Simulation summary

Formula & Space group & Case & Functional & Remark & Calculated band gap [eV] \\
\hline
VTi$_5$ZrN$_7$ & R3m & - & AM05 & - & 0.00 \\
TiTeSe2 & Pm & +1.2% uniaxial strain along [100] & HSE06+D3(BJ) & - & 0.00 \\
CaFe$_7$O$_{12}$ & Im$\bar{3}$ & - & HSE06 & not the ground state & 0.00 \\
NbV2Se4Te2 & P3m1 & spins ferromagnetic & HSE06+D3(BJ) & - & 0.00 \\
C$_6$H$_{16}$O$_{14}$ & P$\bar{1}$ & (001) biaxial strain, ε = -0.5% & HISS & - & 7.75 \\
CuSn$_2$O$_3$ & P4mm & under uniaxial strain of -0.75% in the [110] direction & rev-vdW-DF2 & - & 0.00 \\
CdSc$_2$SnO$_6$ & R3 & in the unit cell of MgSc$_2$SnO$_6$ & HSE06 & - & 4.64 \\
Ti$_3$GeN$_2$ & P6$_3$/mmc & (11$\bar{2}$0) biaxial strain, ε = -2.25% & PBEsol & - & 0.00 \\
TaMo$_3$Ni$_2$Co$_2$ & Fmm2 & in the unit cell of TaMo$_3$Rh$_2$Co$_2$ & HSE12s & - & 0.00 \\
C$_{20}$H$_{24}$N$_4$O$_{10}$ & P$\bar{1}$ & - & CAM-B3LYP & - & 5.89 \\
GaAl$_3$P$_3$Bi & R3m & - & HISS+SOC & - & 0.75 \\
SnSeTe & - & sheet & r²SCAN+rVV10 & - & 0.00 \\